Calculated properties

Crystal & Space group & System & Method & Remark & Surface energy [J/m2] \\
\hline
Cs2CrO4 & Pnma & (210) surface, no spin & DFT (r2SCAN) & - & 0.25 \\
Zn$_{4}$MnSe$_{4}$S & Imm2, No. 44 & (100) surface & DFT (r2SCAN) & - & 0.47 \\
fcc Ir & Fm-3m & (111) surface & DFT (r2SCAN) & - & 2.53 \\
Sr$_{2}$Ca$_{3}$Bi$_{4}$ & P2$_{1}$/c, No. 14 & (11$\bar{3}$) surface & r2SCAN+rVV10 & - & 0.71 \\
TaVCo4 & F-43m & (100) surface & DFT (r2SCAN) & - & 2.83 \\
CaIn5O8 & R-3m & (0001) surface & DFT (r2SCAN) & - & 0.81 \\
wurtzite-derived zinc silicon nitride & - & (110) surface & r2SCAN+rVV10 & may be polar & 2.57 \\
Co$_{19}$Si$_{8}$B$_{4}$ & C2, No. 5 & (111) surface & DFT (r2SCAN) & - & 2.36 \\